DFT results

Sn2SiS4 [P21/c], holes by HSE06 + spin-orbit coupling → maximum power factor divided by relaxation time at room temperature 13 ×10¹⁰ W/(m K² s), maximum power factor divided by relaxation time at 600 K 23 ×10¹⁰ W/(m K² s), maximum power factor divided by relaxation time at 900 K 26 ×10¹⁰ W/(m K² s)